First-principles data

| Formula | Symmetry | Functional | Reflectance at 450 nm [%] | Reflectance at 550 nm [%] | Reflectance at 633 nm [%] | Reflectance at 650 nm [%] |
|---|---|---|---|---|---|---|
| Al3FeLa | #221 | r2SCAN | 46 | 48 | 46 | 46 |
| Zr6NiIr5 | Immm | r2SCAN | 42 | 44 | 50 | 52 |
| Al9Ni3Si | #194 | r2SCAN | 71 | 73 | 73 | 73 |
| PtIrLa2 | #38 | r2SCAN | 55 | 55 | 55 | 55 |